formula & symmetry & system & method & remark & result \\
\hline
Cu$_5$Pt$_6$As & Immm & neutral platinum-on-copper antisite (site 1 of 3), 36 atoms per supercell & r2SCAN & - & mean outward shift of the defect site's first shell of neighbours 0.031 Å; largest shift of a host atom 0.058 Å \\
WCoSr$_2$O$_6$ & P2$_1$/c & neutral tungsten-on-cobalt antisite, 40 atoms per supercell & GAM & - & density of states within about 0.4 eV of the Fermi level 0.308 states/eV per atom; spin polarisation near the Fermi level -40.75 %; net spin moment of the cell 9.053 μB; largest spin moment on one atom 2.455 μB \\
TiZrBa$_2$O$_6$ & Fm$\bar{3}$m & lanthanum replacing zirconium, 1/4 substitution & MACE-MPA-0 (machine-learned potential) & - & substitution energy 2.71 eV \\
L11 CuPt & R$\bar{3}$m & - & r2SCAN & - & density of states within about 0.4 eV of the Fermi level 0.493 states/eV per atom \\
Rh$_4$FeSi$_2$ & R$\bar{3}$m & (0001)-oriented surface, 13.3 Å thick & SOGGA & - & density of states within about 0.2 eV of the Fermi level 0.675 states/eV per atom; spin polarisation near the Fermi level -32.16 %; largest spin moment on one atom 3.061 μB \\
NdZnAsO & P4/nmm & (100) surface, 4.0 Å film & HSE06 & doubtful: the run may have ended in a false, metastable or unconverged electronic or spin state & magnetic moment 0.75 μB/atom \\
RuCoSrGe$_2$ & I$\bar{4}$m2 & (100)-oriented surface, 8.2 Å thick & r2SCAN & - & electron affinity 3.97 eV \\
Pd2Au8Ag & - & (110) film, about 8 Å thick (on the ordered crystal's own axes), with Ni for the outermost Au & vdW-DF-cx & - & magnetic moment 0.05 μB/atom \\